First-principles data

Formula; Symmetry; Case; Method; Remark; Result
NbIr2Cu; I4/mmm; (100) surface, 3.9 Å film; PET-OMAD-S (machine-learned potential); -; γ_surf 2.90 J m-2
TiSnPtSe₆; P312; -; HSE; -; "computed Eg (direct) 1.145 eV; hole effective mass mh* harmonically averaged over directions 0.559 m₀"
MoIr3; P63/mmc; Ag substituting for Ir, 1 in 18; HSE; -; density of states N(E) averaged over approximately EF ± 0.4 eV 0.486 states/eV per atom
Nb₄Ir₅Zn; P4/mmm; -; r²SCAN; -; density of states N(E) averaged over approximately EF ± 0.2 eV 0.748 states/eV per atom
Ti₄Co; I4/m; (100)-oriented surface, 3.5 Å film; HISS; -; computed band-gap energy 0.00 eV
HfTi2C2N; I4mm; (110) surface, 4.4 Å film; HSE03+SOC; doubtful: it includes the strain energy of another functional's geometry; γ_surf 1.69 J m-2
Mg₂Ir₅AlB₂; P4/mbm; -; LDA; -; density of states N(E) averaged over approximately EF ± 0.4 eV 0.308 states/eV per atom
Ta5As2P3; P-6m2; Al substituting for As, 1 in 6; r²SCAN; -; "cell parameter a 3.320 Å; lattice parameter c 17.16 Å; mean dopant-site bond length (CN = 6) 2.693 Å; volumetric strain based on volume per atom -0.049 %"